Calculated properties

r²SCAN+rVV10 predicts that a neutral Ti vacancy (next to 8 Ti) in Ti3Ir (Fm-3m) (32-atom cell, Ir-rich) has a defect formation energy of -0.24 eV. HISS predicts that the (010) surface of InGa3N3As (Cm) (5.2 Å film) has a calculated Eg^dir of 1.781 eV.